First-principles data

trigonal Fe7Co2 (P-3m1, no. 164) | r2SCAN | resistivity times mean free path along worst axis 12.1 ×10⁻¹⁶ Ω m² | spin polarisation of current 68 %
CaY2F8 (Fmm2) | r2SCAN | electron mass (along c) 0.62 m_e | electron mass (along a) 0.63 m_e | electron mass (along b) 0.69 m_e
trigonal Zn2MnTe3 (P3m1, no. 156) | r²SCAN+rVV10 | electrons per atom (filled shells, Zn 3d) 10 | band centre from the valence band top (filled shells, Zn 3d) -6.97 eV | electrons per atom (filled shells, Mn 3d) 5.4 | band centre from the valence band top (filled shells, Mn 3d) -3.07 eV | electrons per atom (filled shells, Te 5s) 1.9 | band centre from the valence band top (filled shells, Te 5s) -11.14 eV
tetragonal LiMnVF6 (P4_2nm, no. 102) | r²SCAN+U | hole mass (in the ab plane) 15 m_e
tetragonal Ti4Ga5Sn (P4/m, no. 83) | r2SCAN | volume 16.2 Å³/atom
monoclinic La2Ir2Si2C (C2/m, no. 12) | r2SCAN (remark: metallic, and in good metals electrons carry most of the heat) | bulk over shear modulus 1.82 | longitudinal sound speed 4.57 km/s | transverse sound speed 2.57 km/s | mean sound speed 2.86 km/s | Debye temperature 318 K | minimum lattice thermal conductivity 0.75 W/(m K)
orthorhombic La5IrGe2N (Cmc2_1, no. 36) | r2SCAN | resistivity times mean free path along worst axis 86.4 ×10⁻¹⁶ Ω m² | spin polarisation of current 10 %
trigonal Cs3KMn2Cl8 (P-3m1, no. 164) | r²SCAN+U+rVV10 | Curie Weiss temperature -3.1 K
tetragonal Ba3Ca4 (I4/mmm, no. 139) | r2SCAN | nearest neighbours (Ca–Ca) 3.81 Å | nearest neighbours (Ba–Ca) 4.17 Å
Mo2RuPd (I4/mmm) | r2SCAN | nearest neighbours (Mo–Mo) 2.75 Å | nearest neighbours (Ru–Pd) 2.75 Å
monoclinic Ge(NH2)2F2 (C2/m, no. 12) | r²SCAN+rVV10 shifted to the HSE06 gap | refractive index at 589 nm (nearly perpendicular to the ab plane) 1.62 | refractive index at 589 nm (at 3° from a) 1.63 | refractive index at 589 nm (along b) 1.69
rhombohedral Ag3Pd3Se8 (R-3m, no. 166) | r2SCAN | states at the Fermi level per eV per atom of its element (Ag 4d) 0.32 | states at the Fermi level per eV per atom of its element (Pd 4d) 0.47 | states at the Fermi level per eV per atom of its element (Se 4p) 0.74